Computed values

When MgWO₄ [No. 12] is calculated with r2SCAN+U, the G is 49 GPa and the modulus of elasticity in tension is 129 GPa.
We ran DFT-r2SCAN on Li2Ni5TiO8 [Immm] and found that its G is 91 GPa and its modulus of elasticity in tension is 232 GPa.
We ran DFT-r2SCAN on BaGeSi [Pmn21] and found that its G is 20 GPa and its modulus of elasticity in tension is 50 GPa.
When Li₅Ni₄GaTi₂O₁₂ [No. 5] is calculated with DFT-r2SCAN, the G is 93 GPa and the modulus of elasticity in tension is 231 GPa.
We ran DFT-r2SCAN on Gd2Be3W2O12 [I41/acd] and found that its G is 94 GPa and its modulus of elasticity in tension is 237 GPa.
We ran r2SCAN+rVV10 on Ta₂Fe₂SnTe [No. 115] and found that its G is 96 GPa and its modulus of elasticity in tension is 247 GPa.
We ran DFT-r2SCAN on CsNaCaI₃Br [No. 62] and found that its G is 7 GPa and its modulus of elasticity in tension is 17 GPa.
We ran DFT-r2SCAN on Ag2SiS3 [Cmc21] and found that its G is 15 GPa and its modulus of elasticity in tension is 41 GPa.
When LiMgBr₃ [No. 148] is calculated with r2SCAN+rVV10, the G is 15 GPa and the modulus of elasticity in tension is 39 GPa.
We ran DFT-r2SCAN on LaCd₉Zn₂ [No. 141] and found that its G is 30 GPa and its modulus of elasticity in tension is 78 GPa.
We ran r2SCAN+rVV10 on Zr₂TiS₃Cl₃ [No. 11] and found that its G is 18 GPa and its modulus of elasticity in tension is 45 GPa.
We ran DFT-r2SCAN on Cr₂IrB₆ [No. 63] and found that its G is 250 GPa and its modulus of elasticity in tension is 587 GPa.
We ran r2SCAN+rVV10 on ScZrSbTe [No. 51] and found that its G is 42 GPa and its modulus of elasticity in tension is 108 GPa.
We ran r2SCAN+D4 on HfTe [No. 164] and found that its G is 57 GPa and its modulus of elasticity in tension is 144 GPa.
We ran DFT-r2SCAN on marcasite-type RuTe2 [Pnnm] and found that its G is 76 GPa and its modulus of elasticity in tension is 186 GPa.
When Sc₂Hf₃BP₃ [No. 193] is calculated with DFT-PBEsol, the G is 105 GPa and the modulus of elasticity in tension is 255 GPa.